1. amorphous Zr69Y31 oxide: DFT-r2SCAN (remark: a learned potential made the glass) static dielectric constant 22.653
2. Al0.71Hf0.29O1.501N0.096 glass: DFT-r2SCAN (remark: a learned potential made the glass) static dielectric constant 12.463
3. (HfO2)0.85(WO3)0.15 glass: DFT-r2SCAN (remark: a learned potential made the glass) static dielectric constant 17.683
4. Ge27Te15Se28S30 glass (at.%): DFT-r2SCAN (remark: a learned potential made the glass) static dielectric constant 8.040
5. Si49H29N22 glass (2.211 g/cc): DFT-r2SCAN (remark: a learned potential made the glass) static dielectric constant 9.228
6. amorphous Ta50Al26Si24 oxide: DFT-r2SCAN (remark: a learned potential made the glass) static dielectric constant 10.495
7. amorphous Zn54In46 oxide: DFT-r2SCAN (remark: a learned potential made the glass) static dielectric constant 14.064
8. amorphous Hf92Sr8 oxide: DFT-r2SCAN (remark: a learned potential made the glass) static dielectric constant 17.808
9. amorphous Ti38Zr33Nb29 oxide: DFT-r2SCAN (remark: a learned potential made the glass) static dielectric constant 25.194
10. Ge47Te25Se28 glass (at.%): DFT-r2SCAN (remark: a learned potential made the glass) static dielectric constant 23.199
11. amorphous In53Ga28Sn12Hf7 oxide: DFT-r2SCAN (remark: a learned potential made the glass) static dielectric constant 14.583
12. amorphous Al2O3-B2O3-TiO2 (molar ratio 37.9:23.4:38.7): DFT-r2SCAN (remark: a learned potential made the glass) static dielectric constant 9.559